Calculated properties

We ran LAK on r2SCAN geometries on an O atom (bonded to 3 Ga at 1.86 to 1.99 Å) in a-In–Ga–Zn–O with cation ratio In:Ga:Zn = 2:3:1 (pristine, quenched model 4) (remark: such values missed their lab check; a learned potential made the glass) and found that its quadrupole coupling C_Q of ¹⁷O is 3.57 MHz. We ran PBEsol + Kubo-Greenwood on Ag randomly substituted for Rh in rhodium (Rh) (space group Fm-3m) (concentration of 12.0 per 100 host sites, no thermal vibrations, isotropic average) and found that its residual resistivity is 25.1 μΩ cm and its residual resistivity per defect concentration is 2.1 μΩ cm per % of sites. We ran HSE on a Si-site vacancy close to the interface of a HfO2/SiO2 bilayer on Si(001) (site coordinated to 4 Si in the Si layer, 3.0 Å below its upper (001) interface with SiO2 (interface 1)) (remark: one site in one model) and found that its net spin moment (charge state +1) is 1 μB, its shortest distance across the vacancy, Si-Si (charge state +1) is 2.85 Å and its largest Hirshfeld spin of one atom, on Si (charge state +1) is 0.55 μB. When an O vacancy near the interface of an amorphous Al2O3 layer on a WSe2 monolayer (z = 3.8 Å into a-Al2O3 (z = 0 at interface 2), bonding neighbors: 3 Al) is calculated with TASK (remark: one site in one model; shallow levels aren't counted; a lower structure may be missing), the stable charge across the gap of monolayer WSe2 is 2 e. We ran HSE on an aluminum-on-arsenic antisite defect in aluminum arsenide (AlAs) (total magnetic moment 1 μB for q = -1 and 0 μB for q = -2) and found that its mass-weighted displacement ΔQ between the charge states (-1/-2) is 2.62 amu^½ Å and its largest displacement of an atom between the charge states (-1/-2) is 0.15 Å. We ran rev-vdW-DF2 on the sublimation 1/2 Au2(C10H17N2)2(s) → AuC10H17N2(g) (C10H17N2 has SMILES CC1(C)CC2CC(C)(C)[N-]C2=N1) (crystalline molecular solid, Pbca phase, Z = 4 per primitive cell) (remark: this method missed its lab check on differences between like compounds; this functional's sublimation energies depend on the pseudopotentials) and found that its sublimation enthalpy at 298 K is 342.7 kJ/mol. We ran r2SCAN on HSE06 geometries on hafnium-site titanium neighboring hafnium-site strontium in ordered Hf0.5Zr0.5O2 (space group Pc) (polar orthorhombic phase, Hf and Zr in alternate (001) planes, charge -1, spin 1/2, about C1 symmetry, nucleus: Sr with 8 O at 2.33 to 3.02 Å, part of the defect, 2.33 Å from the atom with the most spin) (remark: this charge is never the stable one; the isotropic part lacks core polarization) and found that its isotropic ⁸⁷Sr hyperfine coupling a is -24.5 MHz and its axial ⁸⁷Sr hyperfine coupling b (A∥ = a + 2b) is -6.82 MHz. When a surface Si atom (bonded to 4 Ti and 2 Si, and to C of the adsorbate; level with the adsorbate-free surface's top heavy atom; one of 2 alike) beside reacted CF2 (split into CF (on Si and Ti) and F (on Ti)) on bare C54-TiSi2(001) (coverage 0.64 per nm²) is calculated with r2SCAN ΔSCF on r2SCAN+rVV10 geometries (remark: its lab check passed, but had no case like this; the thin slab distorts; the surface is metastable, as it has a lower form; other products may be lower), the core-level Si 2p3/2 binding energy (from the Fermi level, calibrated to one measured line) is 99.34 eV, the core-level Si 2p3/2 binding-energy shift (relative to the substrate's own line) is 0.37 eV, the initial-state part of the Si 2p3/2 shift (relative to the substrate's own line) is 0.30 eV and the final-state (screening) part of the Si 2p3/2 shift (relative to the substrate's own line) is 0.07 eV.